## HgZnSe2 in Cm, (010) surface, 6.2 Å film
PET-MAD-S 1.6 (machine-learned potential) results
surface energy: 0.3 J/m²

## Zr2PtSi2 in Immm, (100) surface, 3.8 Å film
HSE06 results
remark: doubtful: it includes the strain energy of another functional's geometry
surface energy: 2.4 J/m²